DFT results

| formula | system | theory | remark | (+2/+1) charge transition level above the VBM of amorphous InGaZnO4 [eV] |
|---|---|---|---|---|
| interstitial In near the interface of a-SiO2 on a-InGaZnO4 (interface model 2) | 0.6 Å from interface 1 in a-SiO2, bonded to 6 O for q = +3 and to 6 O for q = +1 | r2SCAN | one site in one model; a metastable level in HSE06; the same calculation in HSE06 missed its lab check | 0.94 |